Task: estimate the PBE0-D3(BJ)/SMD//B3LYP-D4 result for the aqueous cleavage of the Ge-H bond of GeH(GeH3)2-H (a cluster model of germanium) by water (2 further explicit waters, in pure water, direct path with no adduct) (remark: this method missed its lab check).
Answer: Gibbs energy of the reactant complex relative to the separated reactants (25 °C) 16.6 kJ/mol, Gibbs energy of the transition state relative to the separated reactants (Ge-O forms, Ge-H breaks and H transfer, 25 °C) 209.8 kJ/mol and Gibbs energy of the product complex relative to the separated reactants (25 °C) 31.3 kJ/mol

Task: estimate the ωB97M-V/SMD//B3LYP-D4 result for the aqueous cleavage of the Si-N bond of SiF3-NHSiH3 (a cluster model of silicon nitride) by H2PO4⁻ (3 further explicit waters, etchant at 1 mol/L, associative path) (remark: this method missed its lab check).
Answer: Gibbs energy of the reactant complex relative to the separated reactants (25 °C) 18.2 kJ/mol, Gibbs energy of the first transition state relative to the separated reactants (Si-O forms, 25 °C) 22.8 kJ/mol, Gibbs energy of the first intermediate relative to the separated reactants (adduct, 25 °C) -21.9 kJ/mol, Gibbs energy of the second transition state relative to the separated reactants (2 H transfers, 25 °C) 17.4 kJ/mol, Gibbs energy of the second intermediate relative to the separated reactants (adduct, 25 °C) -15.3 kJ/mol and Gibbs energy of the third transition state relative to the separated reactants (Si-O forms and H transfer, 25 °C) 4.4 kJ/mol

Q: What does ωB97M-V/SMD//B3LYP-D4 give for Ge–O bond cleavage in Ge(OH)F2-OGe(OH)3 (a cluster model of GeO2) by HCl in aqueous solution (explicit solvation by 3 extra waters, 1 molar etchant in preassociated form, associative channel) (remark: this method missed its lab check)?
A: The Gibbs energy of the reactant complex relative to the separated reactants (25 °C) is 8.7 kJ/mol, the Gibbs energy of the first transition state relative to the separated reactants (Ge-Cl forms, 25 °C) is 14.8 kJ/mol, the Gibbs energy of the first intermediate relative to the separated reactants (adduct, 25 °C) is -15.3 kJ/mol, the Gibbs energy of the second transition state relative to the separated reactants (Ge-O forms and H transfer, 25 °C) is 10.3 kJ/mol, the Gibbs energy of the second intermediate relative to the separated reactants (adduct, 25 °C) is -12.3 kJ/mol and the Gibbs energy of the third transition state relative to the separated reactants (2 H transfers, 25 °C) is 5.3 kJ/mol.

Q: What does ωB97M-V/C-PCM//B3LYP-D4 give for the bond-cleaving attack of HF, accompanied by H3PO4, on the Si–N bond of the Si3N4 cluster model SiF3-NHSiH3 in water (explicit solvation by 3 extra waters, 1 molar etchant in preassociated form, associative channel) (remark: this method missed its lab check)?
A: The Gibbs energy of the reactant complex relative to the separated reactants (25 °C) is 32.4 kJ/mol, the Gibbs energy of the first transition state relative to the separated reactants (Si-F forms and H transfer, 25 °C) is 48.4 kJ/mol, the Gibbs energy of the first intermediate relative to the separated reactants (adduct, 25 °C) is 14.1 kJ/mol, the Gibbs energy of the second transition state relative to the separated reactants (H transfer, 25 °C) is 18.7 kJ/mol, the Gibbs energy of the second intermediate relative to the separated reactants (adduct, 25 °C) is -13.0 kJ/mol and the Gibbs energy of the third transition state relative to the separated reactants (Si-O forms, 25 °C) is -6.1 kJ/mol.

Task: estimate the ωB97M-V/C-PCM//B3LYP-D4 result for the aqueous cleavage of the Ge-Si bond of GeH2(SiH3)-SiH3 (a cluster model of SiGe) by water (helped by H3PO4) (3 further explicit waters, etchant at 1 mol/L, direct path with no adduct) (remark: this method missed its lab check).
Answer: Gibbs energy of the reactant complex relative to the separated reactants (25 °C) 37.0 kJ/mol, Gibbs energy of the transition state relative to the separated reactants (Ge-O forms, Ge-Si breaks and H transfer, 25 °C) 215.8 kJ/mol and Gibbs energy of the product complex relative to the separated reactants (25 °C) 40.8 kJ/mol

Task: estimate the ωB97M-V/SMD//B3LYP-D4 result for the aqueous cleavage of the Hf-O bond of Hf(OH)3-OTi(OH)3 (a cluster model of doped or mixed HfO2) by HF with H3O⁺ (3 further explicit waters, etchant at 1 mol/L, its parts already together, a path on which the metal first binds the new group) (remark: this method missed its lab check; includes the metal's uptake of water; the metal may hold too few waters; forms with a further bridge, which can be much lower, were left out).
Answer: Gibbs energy of the reactant complex relative to the separated reactants (25 °C) -97.3 kJ/mol, Gibbs energy of the first transition state relative to the separated reactants (Hf-F forms, 25 °C) -57.0 kJ/mol, Gibbs energy of the first intermediate relative to the separated reactants (with the bond whole and a new group other than water on the metal, 25 °C) -132.7 kJ/mol, Gibbs energy of the second intermediate relative to the separated reactants (with the bond whole and a new group other than water on the metal, 25 °C) -87.0 kJ/mol and Gibbs energy of the product complex relative to the separated reactants (25 °C) -92.8 kJ/mol

Q: What does DLPNO-CCSD(T)/CBS//B3LYP-D4 plus ωB97M-V/SMD solvation give for Si-N hydrolysis in SiF3-NHSiH3 (SiN cluster model, aqueous, F⁻-assisted) (3 extra explicit H2O, [etchant] = 1 M, associative pathway) (remark: this method missed its lab check)?
A: The Gibbs energy of the reactant complex relative to the separated reactants (25 °C) is 19.2 kJ/mol, the Gibbs energy of the first transition state relative to the separated reactants (Si-F forms, 25 °C) is 24.3 kJ/mol, the Gibbs energy of the first intermediate relative to the separated reactants (adduct, 25 °C) is -29.1 kJ/mol, the Gibbs energy of the second transition state relative to the separated reactants (Si-O forms, 25 °C) is 1.4 kJ/mol, the Gibbs energy of the second intermediate relative to the separated reactants (adduct, 25 °C) is 2.1 kJ/mol and the Gibbs energy of the third transition state relative to the separated reactants (2 H transfers, 25 °C) is 20.2 kJ/mol.

Task: estimate the r2SCAN-D4/SMD//B3LYP-D4 result for Ge-H cleavage in Ge(GeH3)2F-H by F⁻ (Ge cluster model, aqueous) (3 extra explicit H2O, [etchant] = 1 M, associative pathway) (remark: this method missed its lab check).
Answer: Gibbs energy of the reactant complex relative to the separated reactants (25 °C) 31.3 kJ/mol, Gibbs energy of the intermediate relative to the separated reactants (adduct, 25 °C) 19.4 kJ/mol and Gibbs energy of the second transition state relative to the separated reactants (Ge-H breaks and H transfer, 25 °C) 135.0 kJ/mol